DFT results

Mn2NiAgSb2 [R3m], on the lattice of Mn2NiCuSb2; RPBE; electronic DOS in a window of about ±0.2 eV centered on the Fermi energy: 0.368 states/eV per atom; spin polarization ratio near the Fermi energy: -3.47 %; maximum site-projected spin moment: 3.903 Bohr magnetons
HfZrWC [#187], uniaxial [0001] strain of -3%; TPSS; electronic DOS in a window of about ±0.2 eV centered on the Fermi energy: 0.862 states/eV per atom
NbV₂W₃ [#65]; PBEsol (remark: doubtful: the k-mesh, or the interpolation on it, may be too coarse); electronic DOS in a window of about ±0.2 eV centered on the Fermi energy: 0.792 states/eV per atom
WTi₃Si₂Ge₂ [#6]; rSCAN (remark: doubtful: the average over energy may be far from the value at the Fermi level itself, and can even change the other way); electronic DOS in a window of about ±0.2 eV centered on the Fermi energy: 0.485 states/eV per atom